Computed values

* MnNiAs2 in P-3m1, No. 164: DFT (r2SCAN) density 7.10 g/cc, formation energy ΔE_cp relative to the most competing phases 24 meV/atom, cohesive energy 3.75 eV atom⁻¹, D(E_F) 0.49 per eV per atom
* GdPdAs in P63mc: DFT (r2SCAN) density 9.20 g/cc, formation energy ΔE_cp relative to the most competing phases -8 meV/atom, cohesive energy 4.93 eV atom⁻¹, D(E_F) 0.16 per eV per atom
* Ge3O4F4 in P2_1, No. 4: r²SCAN+rVV10 density 4.95 g/cc, formation energy ΔE_cp relative to the most competing phases 18 meV/atom, cohesive energy 4.66 eV atom⁻¹
* NbTeCl in Pnma: HSEsol density 5.70 g/cc, formation energy ΔE_cp relative to the most competing phases 31 meV/atom
* SrGaSn2 in P4/nmm, No. 129: DFT (r2SCAN) density 5.64 g/cc, formation energy ΔE_cp relative to the most competing phases 127 meV/atom, cohesive energy 3.14 eV atom⁻¹, D(E_F) 0.41 per eV per atom
* RaCrSe3 in Pnma, No. 62: DFT (PBEsol) density 7.01 g/cc, D(E_F) 0.67 per eV per atom
* GaGeTe in R-3m, No. 166: DFT (PBE) density 4.82 g/cc, formation energy ΔE_cp relative to the most competing phases 1 meV/atom, cohesive energy 3.17 eV atom⁻¹ [measured: density 5.3 g/cm³ (rhombohedral, directly measured, below X-ray density)]
* pyrochlore Pr2Tc2O7: DFT (r2SCAN) density 6.75 g/cc, formation energy ΔE_cp relative to the most competing phases -46 meV/atom
* TlF in Cmcm: DFT (PBE) density 5.83 g/cc, formation energy ΔE_cp relative to the most competing phases -303 meV/atom, cohesive energy 3.31 eV atom⁻¹ [measured: TlF (Pbcm): density 8.23 g/cm³ (277 K), cohesive energy 582 kJ/mol (heats of formation)]
* Na4SiSe4 in P4_2/nmc, No. 137: r²SCAN+rVV10 density 2.72 g/cc, cohesive energy 3.32 eV atom⁻¹
* Cu4O3 in I41/amd: r²SCAN+rVV10 density 6.13 g/cc, formation energy ΔE_cp relative to the most competing phases 25 meV/atom, cohesive energy 4.24 eV atom⁻¹ [measured: density 6.04 g/cm³ (paramelaconite, tetragonal)]
* Li3(CN2)(N3) in Cm, No. 8: DFT (r2SCAN) density 1.62 g/cc, formation energy ΔE_cp relative to the most competing phases 57 meV/atom, cohesive energy 4.49 eV atom⁻¹
* Na3LaSb2 in P-3m1, No. 164: r²SCAN+rVV10 density 4.47 g/cc, formation energy ΔE_cp relative to the most competing phases 35 meV/atom, cohesive energy 3.05 eV atom⁻¹
* Rb2BaPt2Te4 in Immm, No. 71: r²SCAN+rVV10 density 6.75 g/cc, formation energy ΔE_cp relative to the most competing phases 123 meV/atom, cohesive energy 3.86 eV atom⁻¹
* YPtSn in F-43m, No. 216: DFT (r2SCAN) density 9.23 g/cc, formation energy ΔE_cp relative to the most competing phases 56 meV/atom, cohesive energy 5.48 eV atom⁻¹, D(E_F) 0.99 per eV per atom
* BHS in I-4, No. 82: DFT (r2SCAN) density 2.20 g/cc, cohesive energy 4.13 eV atom⁻¹
* KTcO(AsO4) in P-1: DFT (r2SCAN) density 4.67 g/cc, cohesive energy 4.68 eV atom⁻¹
* Sc2S3 in Fddd, No. 70: DFT (r2SCAN) density 2.89 g/cc, formation energy ΔE_cp relative to the most competing phases -126 meV/atom, cohesive energy 5.58 eV atom⁻¹ [measured: density 2.91 g/cm³, cohesive energy 5.71 eV per atom (heats of formation)]
* Na3Mo2Br9 in P1, No. 1: r²SCAN+rVV10 density 4.14 g/cc, formation energy ΔE_cp relative to the most competing phases 41 meV/atom, cohesive energy 3.22 eV atom⁻¹
* NaBiSe2 in R-3m, No. 166: r²SCAN+rVV10 density 6.14 g/cc, formation energy ΔE_cp relative to the most competing phases -77 meV/atom, cohesive energy 3.13 eV atom⁻¹ [measured: NaBiSe2 (NaCl type, disordered cations, Fm-3m): density 6.4 g/cm³ (powder, pycnometer)]
* Lu2BeO4 in P2_1, No. 4: DFT (r2SCAN) density 8.98 g/cc, cohesive energy 6.86 eV atom⁻¹
* ScCr2O3Cl3 in P2_1/m, No. 11: r²SCAN+rVV10 density 3.36 g/cc, formation energy ΔE_cp relative to the most competing phases 31 meV/atom, cohesive energy 5.17 eV atom⁻¹
* RbTlBr3 in C2/m, No. 12: r²SCAN+rVV10 density 4.65 g/cc, formation energy ΔE_cp relative to the most competing phases 112 meV/atom, cohesive energy 2.67 eV atom⁻¹
* MoReCl7 in Cmc2_1, No. 36: r²SCAN+U+rVV10 density 3.54 g/cc
* KMnCr2Te3 in P2_1/m, No. 11: DFT (PBE) density 5.47 g/cc, cohesive energy 3.25 eV atom⁻¹
* Fe2Ga5Ge in Pnnm: DFT (r2SCAN) density 7.09 g/cc, formation energy ΔE_cp relative to the most competing phases 51 meV/atom, cohesive energy 3.47 eV atom⁻¹, D(E_F) 0.12 per eV per atom
* HgSe in P4: DFT (r2SCAN) density 5.35 g/cc, formation energy ΔE_cp relative to the most competing phases 86 meV/atom, cohesive energy 1.67 eV atom⁻¹ [measured: HgSe (F-43m): cohesive energy 344 kJ/mol (heats of formation); HgSe (tiemannite, F-43m): density 8.266 g/cm³]
* BaCdAs in Cmcm: DFT (r2SCAN) density 5.41 g/cc, cohesive energy 2.74 eV atom⁻¹, D(E_F) 0.571 per eV per atom
* Rb3BiSe3 in P2_13, No. 198: r²SCAN+rVV10 density 4.55 g/cc, formation energy ΔE_cp relative to the most competing phases -55 meV/atom, cohesive energy 3.00 eV atom⁻¹
* Li3Cr3V4O10 in C2/m, No. 12: r²SCAN+U density 4.85 g/cc
* K2ZnNi3Se4 in C2, No. 5: r²SCAN+rVV10 density 5.05 g/cc, formation energy ΔE_cp relative to the most competing phases 70 meV/atom, cohesive energy 3.60 eV atom⁻¹
* BaAu2Se2 in C2/c, No. 15: r²SCAN+rVV10 density 7.93 g/cc, formation energy ΔE_cp relative to the most competing phases 22 meV/atom, cohesive energy 4.02 eV atom⁻¹